DFT results

Ag2Al3Ni (space group P-6m2, No. 187), neutral Ni vacancy, 24-atom host supercell by rSCAN -> density of states within about 0.4 eV of the Fermi level 0.277 states/eV per atom
HfPtRuSi2 (space group I-4m2, No. 119) by HSE06 -> density of states within about 0.4 eV of the Fermi level 0.281 states/eV per atom
Al3Au2Hf3Ir (space group P31m, No. 157), neutral antisite Hf on the Au sublattice, 27-atom host supercell by r2SCAN -> density of states within about 0.4 eV of the Fermi level 0.509 states/eV per atom
InMgPdTi (space group P4mm, No. 99), Cd dopant on an In site, 1 in every 8 substituted by optB88-vdW -> density of states within about 0.4 eV of the Fermi level 0.810 states/eV per atom
PdRh2 (space group P-3m1, No. 164), Zn dopant on a Pd site, 1 in every 9 substituted by r2SCAN -> density of states within about 0.4 eV of the Fermi level 1.417 states/eV per atom
Pd5SiSn (space group P4/mmm, No. 123), Zn dopant on a Si site, 1 in every 4 substituted by r2SCAN+SOC -> density of states within about 0.4 eV of the Fermi level 0.256 states/eV per atom
Ca3Pd2 (space group P4/mbm, No. 127) by MS0 -> density of states within about 0.4 eV of the Fermi level 0.432 states/eV per atom
hcp Mg (space group P63/mmc) by PBEsol -> density of states within about 0.4 eV of the Fermi level 0.394 states/eV per atom
InSbSn (space group F-43m, No. 216) by PBEsol (remark: doubtful) -> density of states within about 0.4 eV of the Fermi level 0.350 states/eV per atom
AlSi2O6 (space group C222) by BLYP -> density of states within about 0.4 eV of the Fermi level 0.582 states/eV per atom
CMo2Pt (space group P-3m1, No. 164), B dopant on a C site, 1 in every 9 substituted by PBEsol -> density of states within about 0.4 eV of the Fermi level 0.690 states/eV per atom
FeAl (space group Pm-3m), Zn substituting for Fe, 1 in 16 by PBEsol -> density of states within about 0.4 eV of the Fermi level 1.064 states/eV per atom, spin polarisation near the Fermi level -52.90 %, net spin moment of the cell 9.254 μB, largest spin moment on one atom 1.397 μB
LaNi8P2 (space group C2/m, No. 12) by optB88-vdW -> density of states within about 0.4 eV of the Fermi level 0.780 states/eV per atom
Al8C3N4 (space group R-3m, No. 166), Br dopant on a N site (site 2 of 2), 25% Br doping by HSEsol -> density of states within about 0.4 eV of the Fermi level 0.084 states/eV per atom
Bi2S6Sr (space group P-31m, No. 162) by PBEsol -> density of states within about 0.4 eV of the Fermi level 0.637 states/eV per atom
SrTiVO5 (space group C2/c), Rb substituting for Sr, 1 in 4 by r2SCAN (remark: doubtful: the cells may differ in a second way, such as a distortion that only some of them made, so their differences needn't come from the stated change) -> density of states within about 0.4 eV of the Fermi level 0.140 states/eV per atom, spin polarisation near the Fermi level 91.36 %, largest spin moment on one atom 0.987 μB
Ta3ZnC2 (space group P63/mmc), Zr substituting for Ta (6-fold site), 1 in 24 by PBEsol -> density of states within about 0.4 eV of the Fermi level 0.385 states/eV per atom
Pt5SbSr (space group P-1, No. 2) by PBEsol -> density of states within about 0.4 eV of the Fermi level 0.622 states/eV per atom
CaCu4Rh (space group F-43m, No. 216), Ag dopant on a Cu site, 1 in every 16 substituted by PBEsol -> density of states within about 0.4 eV of the Fermi level 0.409 states/eV per atom
ZrV4W (space group F-43m), neutral V vacancy, 24-atom cell by r2SCAN -> density of states within about 0.4 eV of the Fermi level 1.128 states/eV per atom
AuSr2Zn3 (space group Fmmm, No. 69), neutral Zn vacancy (site 2 of 2), 36-atom host supercell by r2SCAN -> density of states within about 0.4 eV of the Fermi level 0.594 states/eV per atom
Fe2Co3 (space group P-6m2), Ir substituting for Co (site 4 of 4), 16.7% Ir by PBEsol -> density of states within about 0.4 eV of the Fermi level 1.466 states/eV per atom, spin polarisation near the Fermi level -20.77 %, net spin moment of the cell 17.82 μB, largest spin moment on one atom 2.505 μB
Ga2RhSr6 (space group P31m, No. 157), neutral Sr vacancy (12-fold site), 27-atom host supercell by BEEF-vdW -> density of states within about 0.4 eV of the Fermi level 0.732 states/eV per atom
S2SiTe3Y6 (space group C2/m, No. 12), neutral Y vacancy (site 2 of 2), 36-atom host supercell by HSE06 -> density of states within about 0.4 eV of the Fermi level 0.313 states/eV per atom
Ni5Cu3In4 (space group P2/m), neutral Cu vacancy (next to 2 Cu, 4 In and 6 Ni), 24-atom cell by HSE06 -> density of states within about 0.4 eV of the Fermi level 0.378 states/eV per atom
Mg5Pt2 (space group P-1, No. 2), neutral Mg vacancy (next to 5 Mg and 3 Pt), 28-atom host supercell by PBEsol -> density of states within about 0.4 eV of the Fermi level 0.362 states/eV per atom
C2N2Ti3V (space group P4/mmm, No. 123) by HSE06 -> density of states within about 0.4 eV of the Fermi level 0.343 states/eV per atom
AlBa2O6W (space group Fm-3m, No. 225), Ga dopant on an Al site, 1 in every 4 substituted by r2SCAN+SOC -> density of states within about 0.4 eV of the Fermi level 0.432 states/eV per atom
MgZr6Al (space group P4/mmm), Sn substituting for Al, 1 in 4 by HSE06 -> density of states within about 0.4 eV of the Fermi level 0.724 states/eV per atom
Ga3LaNi (space group I4mm, No. 107) by r2SCAN -> density of states within about 0.4 eV of the Fermi level 0.468 states/eV per atom
ordered Y3In0.75Al0.25 (space group P4/mmm, No. 123) by mBEEF -> density of states within about 0.4 eV of the Fermi level 1.208 states/eV per atom
AlSiY (space group P31m, No. 157) by LDA -> density of states within about 0.4 eV of the Fermi level 0.418 states/eV per atom